Computed values

Calculations on Cu<sub>2</sub>NiCo (Cmmm, No. 65) with LDA (VWN) yield a net magnetic moment μ of 0.50 μ_B/atom.
With DFT (PBE), we obtain for ReNbB (Fmmm, No. 69) a lattice constant a of 4.845 angstrom, a b-axis length of 7.772 angstrom, a cell parameter along the c axis of 8.008 angstrom, a volumetric mass density of 12.77 g/cm³, a nearest-neighbor distance averaged over all atoms of 2.389 angstrom and a distance from niobium to the closest atom in its first coordination shell of 2.421 angstrom.